Simulation summary

## CsInI₂ in #166
r²SCAN+rVV10 results
average volume per atom: 48.4 Å³ per atom

## sodium hexachlororhodate(III) in #163
r²SCAN results
average volume per atom: 24.0 Å³ per atom